Computed values

Within PBEsol on rescaled r²SCAN geometries, a free-standing 1.88 nm thick (101) film of Os2Al3 (space group I4/mmm) (31 atomic layers, both faces Al-terminated and cut 0.59 Å above the next Al layer, 300 K, current along [010]) (remark: not checked against measurements; functionals differ widely on its moments) is found to have a ballistic conductance per width G/W at -0.2 eV relative to the Fermi level of 13.6 G₀/nm, a ballistic conductance per width G/W at -0.1 eV relative to the Fermi level of 13.5 G₀/nm, a ballistic conductance per width G/W at +0.1 eV relative to the Fermi level of 11.2 G₀/nm and a ballistic conductance per width G/W at +0.2 eV relative to the Fermi level of 9.67 G₀/nm.

Within PBEsol, a free-standing (111) slab, 1.13 nm thick, of Pt (space group Fm-3m) (5-atomic-layer slab, ordered O adsorption on the top side at a coverage of 7.5 × 10¹⁴ atoms/cm², conduction along [1-21] at 300 K) (remark: not checked against measurements) is found to have a width-normalized ballistic conductance of 17.7 G₀/nm, a ballistic electrical conductance divided by cross-section area of 1.21 ×10¹⁵ S/m², an area-normalized ballistic conductance relative to bulk of 0.560, a conductivity normalised by its bulk value at the same constant τ of 0.356 and a ballistic conductance normalised by that of the bare film for the same transport direction of 0.652.

A free-standing (010) slab, 0.64 nm thick, of Cu3Al (space group Pmmn) (5 atomic planes, both surfaces terminated by mixed Al-Cu layers, b longer than a, at 300 K, conduction along [001]) was studied in r²SCAN (remark: not checked against measurements), where its ballistic conductance per width G/W at -0.2 eV relative to the Fermi level equals 8.38 G₀/nm, its ballistic conductance per width G/W at -0.1 eV relative to the Fermi level equals 8.51 G₀/nm, its ballistic conductance per width G/W at +0.1 eV relative to the Fermi level equals 7.11 G₀/nm and its ballistic conductance per width G/W at +0.2 eV relative to the Fermi level equals 7.30 G₀/nm.

Within RPBE on rescaled r²SCAN geometries, a free-standing (11-20) slab, 0.68 nm thick, of Ru (space group P63/mmc) (5-atomic-layer slab, ordered Cl adsorption on the top side at a coverage of 5 × 10¹⁴ atoms/cm², conduction along [1-100] at 300 K) (remark: not checked against measurements; functionals differ widely on its moments) is found to have a width-normalized ballistic conductance of 5.70 G₀/nm, a ballistic electrical conductance divided by cross-section area of 0.646 ×10¹⁵ S/m², an area-normalized ballistic conductance relative to bulk of 0.467, a conductivity normalised by its bulk value at the same constant τ of 0.147, a percentage of ballistic conductance carried by majority-spin electrons of 49 % and a ballistic conductance normalised by that of the bare film for the same transport direction of 0.723.

A free-standing (101) slab, 1.25 nm thick, of IrSi (space group Pnma) ([10-1] transport at 300 K, 18 atomic layers, two Ir-terminated surfaces with an as-cut outer Ir–Si interlayer distance of 0.21 Å) was studied in r²SCAN (remark: not checked against measurements; magnetic here, unlike the bulk, perhaps spuriously; functionals differ widely on its moments), where its width-normalized ballistic conductance equals 4.13 G₀/nm, its ballistic electrical conductance divided by cross-section area equals 0.257 ×10¹⁵ S/m², its area-normalized ballistic conductance relative to bulk equals 0.991, its conductivity normalised by its bulk value at the same constant τ equals 0.829 and its percentage of ballistic conductance carried by majority-spin electrons equals 46 %.

A free-standing 1.4 nm thick (111) film of Ni (space group Fm-3m) (7 atomic layers, 300 K, current along [1-21]) was studied in PBEsol (remark: not checked against measurements), where its ballistic conductance per width G/W at -0.2 eV relative to the Fermi level equals 27.5 G₀/nm, its ballistic conductance per width G/W at -0.1 eV relative to the Fermi level equals 27.6 G₀/nm, its ballistic conductance per width G/W at +0.1 eV relative to the Fermi level equals 29.0 G₀/nm and its ballistic conductance per width G/W at +0.2 eV relative to the Fermi level equals 26.8 G₀/nm.

A free-standing 1.22 nm thick (100) film of PtAl (space group P213) (10 atomic layers, both faces Al/Pt-terminated and cut 0.92 Å above the next Al/Pt layer, with 4.2 O atoms/nm² adsorbed in an ordered layer on the top face, 300 K, current along the less conductive in-plane <100> axis) was studied in r²SCAN (remark: not checked against measurements), where its ballistic conductance per width G/W at -0.2 eV relative to the Fermi level equals 4.44 G₀/nm, its ballistic conductance per width G/W at -0.1 eV relative to the Fermi level equals 4.02 G₀/nm, its ballistic conductance per width G/W at +0.1 eV relative to the Fermi level equals 2.91 G₀/nm and its ballistic conductance per width G/W at +0.2 eV relative to the Fermi level equals 3.04 G₀/nm.

Within r²SCAN, a free-standing (110) slab, 0.24 nm thick, of ScAl (space group Pm-3m) (1 monolayer, 300 K, transport along [1-10]) (remark: not checked against measurements; the relaxation wasn't fully converged; magnetic here, unlike the bulk, perhaps spuriously) is found to have a ballistic conductance per width G/W at -0.2 eV relative to the Fermi level of 2.74 G₀/nm, a ballistic conductance per width G/W at -0.1 eV relative to the Fermi level of 2.24 G₀/nm, a ballistic conductance per width G/W at +0.1 eV relative to the Fermi level of 1.79 G₀/nm and a ballistic conductance per width G/W at +0.2 eV relative to the Fermi level of 1.50 G₀/nm.

Within r²SCAN, a free-standing (11-20) slab, 1.48 nm thick, of Pd2Al3 (space group P-3m1) (7-layer slab at 300 K, current in the [0001] direction) (remark: not checked against measurements) is found to have a width-normalized ballistic conductance of 10.2 G₀/nm, a ballistic electrical conductance divided by cross-section area of 0.533 ×10¹⁵ S/m², an area-normalized ballistic conductance relative to bulk of 1.23 and a conductivity normalised by its bulk value at the same constant τ of 0.961.

A free-standing (111) slab, 0.71 nm thick, of Ag (space group Fm-3m) (3-atomic-layer slab, ordered N adsorption on the top side at a coverage of 6.9 × 10¹⁴ atoms/cm², conduction along [1-21] at 300 K) was studied in r²SCAN (remark: not checked against measurements; magnetic here, unlike the bulk, perhaps spuriously; the adsorbed layer is unstable against desorbing as molecules), where its width-normalized ballistic conductance equals 4.07 G₀/nm, its ballistic electrical conductance divided by cross-section area equals 0.443 ×10¹⁵ S/m², its area-normalized ballistic conductance relative to bulk equals 0.510, its conductivity normalised by its bulk value at the same constant τ equals 0.263, its fraction of the ballistic conductance carried by the more conductive spin channel equals 61 % and its ballistic conductance normalised by that of the bare film for the same transport direction equals 0.487.

Within PBEsol on rescaled r²SCAN geometries, a free-standing (0001) slab, 0.72 nm thick, of TaN (space group P-6m2) (5 atomic layers, Ta-terminated on both sides, ordered H adlayer of 6.7 atoms/nm² on the top surface, T = 300 K, transport along [11-20]) (remark: not checked against measurements; functionals differ widely on its moments) is found to have a width-normalized ballistic conductance of 4.66 G₀/nm, a ballistic electrical conductance divided by cross-section area of 0.503 ×10¹⁵ S/m², an area-normalized ballistic conductance relative to bulk of 10.8, a conductivity normalised by its bulk value at the same constant τ of 9.62 and a ballistic conductance normalised by that of the bare film for the same transport direction of 0.566.

A free-standing 3.96 nm thick (010) film of ZrSi2 (space group Cmcm) (26 atomic layers, both faces Si-terminated and cut 2.14 Å above the next Zr layer, 300 K, current along [001]) was studied in PBEsol on rescaled r²SCAN geometries (remark: not checked against measurements), where its ballistic conductance per width G/W at -0.2 eV relative to the Fermi level equals 19.4 G₀/nm, its ballistic conductance per width G/W at -0.1 eV relative to the Fermi level equals 20.0 G₀/nm, its ballistic conductance per width G/W at +0.1 eV relative to the Fermi level equals 19.7 G₀/nm and its ballistic conductance per width G/W at +0.2 eV relative to the Fermi level equals 19.5 G₀/nm.

Within RPBE on rescaled r²SCAN geometries, a free-standing 2.25 nm thick (010) film of TiSi2 (space group Cmcm) (16 atomic layers, both faces Si-terminated and cut 1.99 Å above the next Ti layer, 300 K, current along [001]) (remark: not checked against measurements) is found to have a width-normalized ballistic conductance of 13.5 G₀/nm, a ballistic electrical conductance divided by cross-section area of 0.458 ×10¹⁵ S/m², an area-normalized ballistic conductance relative to bulk of 1.25 and a conductivity normalised by its bulk value at the same constant τ of 1.16.

Within PBEsol + non-self-consistent spin-orbit coupling on rescaled r²SCAN geometries, a free-standing (0001) slab, 1.47 nm thick, of Ta2N (space group P-3m1) ([11-20] transport at 300 K, 9 atomic layers, two Ta-terminated surfaces with an as-cut outer Ta–N interlayer distance of 1.26 Å) (remark: not checked against measurements) is found to have a width-normalized ballistic conductance of 9.50 G₀/nm, a ballistic electrical conductance divided by cross-section area of 0.503 ×10¹⁵ S/m², an area-normalized ballistic conductance relative to bulk of 0.768 and a conductivity normalised by its bulk value at the same constant τ of 0.541.

A free-standing 0.71 nm thick (0001) film of WC (space group P-6m2) (5 atomic layers, both faces W-terminated, with 6.8 Cl atoms/nm² adsorbed in an ordered layer on the top face, 300 K, current along [1-100]) was studied in PBEsol on rescaled r²SCAN geometries (remark: not checked against measurements; the adsorbed atoms are so close that they probably repel and overlap), where its width-normalized ballistic conductance equals 5.66 G₀/nm, its ballistic electrical conductance divided by cross-section area equals 0.620 ×10¹⁵ S/m², its area-normalized ballistic conductance relative to bulk equals 2.05, its conductivity normalised by its bulk value at the same constant τ equals 1.38 and its ballistic conductance normalised by that of the bare film for the same transport direction equals 0.991.

A free-standing (100) slab, 1.5 nm thick, of Nb3Al (space group Pm-3n) (slab of 11 atomic layers with two Al/Nb-terminated surfaces, conduction at 300 K along the in-plane <100> axis of higher conductivity) was studied in r²SCAN (remark: not checked against measurements; magnetic here, unlike the bulk, perhaps spuriously; functionals differ widely on its moments), where its ballistic conductance per width G/W at -0.2 eV relative to the Fermi level equals 8.03 G₀/nm, its ballistic conductance per width G/W at -0.1 eV relative to the Fermi level equals 7.13 G₀/nm, its ballistic conductance per width G/W at +0.1 eV relative to the Fermi level equals 6.50 G₀/nm and its ballistic conductance per width G/W at +0.2 eV relative to the Fermi level equals 6.50 G₀/nm.

Within PBEsol on rescaled r²SCAN geometries, a free-standing (110) slab, 0.42 nm thick, of AuAl2 (space group Fm-3m) (2-layer slab at 300 K, current in the [001] direction) (remark: not checked against measurements) is found to have a width-normalized ballistic conductance of 3.70 G₀/nm, a ballistic electrical conductance divided by cross-section area of 0.676 ×10¹⁵ S/m², an area-normalized ballistic conductance relative to bulk of 0.911 and a conductivity normalised by its bulk value at the same constant τ of 0.766.

A free-standing (111) slab, 1.17 nm thick, of HfN (space group Fm-3m) (9 atomic planes, both outermost planes Hf, [1-21] transport at 300 K) was studied in PBEsol + non-self-consistent spin-orbit coupling on rescaled r²SCAN geometries (remark: not checked against measurements; functionals differ widely on its moments), where its width-normalized ballistic conductance equals 13.6 G₀/nm, its ballistic electrical conductance divided by cross-section area equals 0.906 ×10¹⁵ S/m², its area-normalized ballistic conductance relative to bulk equals 0.785 and its conductivity normalised by its bulk value at the same constant τ equals 0.256.

Within r²SCAN, a free-standing (11-20) slab, 0.65 nm thick, of MoP (space group P-6m2) (4-atomic-layer slab, ordered N adsorption on the top side at a coverage of 5.6 × 10¹⁴ atoms/cm², conduction along [1-100] at 300 K) (remark: not checked against measurements; magnetic here, unlike the bulk, perhaps spuriously; functionals differ widely on its moments) is found to have a ballistic conductance per width G/W at -0.2 eV relative to the Fermi level of 2.27 G₀/nm, a ballistic conductance per width G/W at -0.1 eV relative to the Fermi level of 2.38 G₀/nm, a ballistic conductance per width G/W at +0.1 eV relative to the Fermi level of 2.30 G₀/nm and a ballistic conductance per width G/W at +0.2 eV relative to the Fermi level of 1.90 G₀/nm.

A free-standing 1.09 nm thick (001) film of HfSi2 (space group Cmcm) (6 atomic layers, 300 K, current along [100]) was studied in RPBE on rescaled r²SCAN geometries (remark: not checked against measurements), where its ballistic conductance per width G/W at -0.2 eV relative to the Fermi level equals 5.91 G₀/nm, its ballistic conductance per width G/W at -0.1 eV relative to the Fermi level equals 5.49 G₀/nm, its ballistic conductance per width G/W at +0.1 eV relative to the Fermi level equals 5.34 G₀/nm and its ballistic conductance per width G/W at +0.2 eV relative to the Fermi level equals 4.60 G₀/nm.

Within r²SCAN, a free-standing (001) slab, 1.75 nm thick, of TiSi (space group Pnma) (28 atomic layers thick, each surface Si/Ti-terminated and cut 1.13 Å above the underlying Si/Ti layer, T = 300 K, current in the [100] direction) (remark: not checked against measurements) is found to have a width-normalized ballistic conductance of 4.66 G₀/nm, a ballistic electrical conductance divided by cross-section area of 0.207 ×10¹⁵ S/m², an area-normalized ballistic conductance relative to bulk of 0.866 and a conductivity normalised by its bulk value at the same constant τ of 0.481.

Within r²SCAN, a free-standing (10-10) slab, 0.46 nm thick, of Al3Ir (space group P63/mmc) (4 atomic planes, both outermost planes Al, [1-210] transport at 300 K) (remark: not checked against measurements; partly reconstructed from the ideal cut) is found to have a width-normalized ballistic conductance of 3.61 G₀/nm, a ballistic electrical conductance divided by cross-section area of 0.605 ×10¹⁵ S/m², an area-normalized ballistic conductance relative to bulk of 2.58 and a conductivity normalised by its bulk value at the same constant τ of 2.71.

Within PBEsol on rescaled r²SCAN geometries, a free-standing (0001) slab, 1.48 nm thick, of VSi2 (space group P6222) (7-layer slab at 300 K, current in the [11-20] direction) (remark: not checked against measurements) is found to have a ballistic conductance per width G/W at -0.2 eV relative to the Fermi level of 7.32 G₀/nm, a ballistic conductance per width G/W at -0.1 eV relative to the Fermi level of 7.00 G₀/nm, a ballistic conductance per width G/W at +0.1 eV relative to the Fermi level of 6.93 G₀/nm and a ballistic conductance per width G/W at +0.2 eV relative to the Fermi level of 6.59 G₀/nm.

Within RPBE on rescaled r²SCAN geometries, a free-standing (100) slab, 0.72 nm thick, of Ta2Si (space group I4/mcm) (7 atomic planes, both outermost planes Si, [001] transport at 300 K) (remark: not checked against measurements) is found to have a width-normalized ballistic conductance of 8.03 G₀/nm, a ballistic electrical conductance divided by cross-section area of 0.856 ×10¹⁵ S/m², an area-normalized ballistic conductance relative to bulk of 1.72 and a conductivity normalised by its bulk value at the same constant τ of 1.88.